Computed values

Formula  Symmetry  Theory  Result
ThCs₂At₆  #225  r2SCAN+rVV10  conduction-band effective mass 3.00 mₑ
RhInLa₂O₆  #14  r²SCAN  hole effective mass along the b axis 2.2 mₑ; hole mass along the a-axis 2.5 mₑ; hole effective mass mh* normal to the (001) plane 3.0 mₑ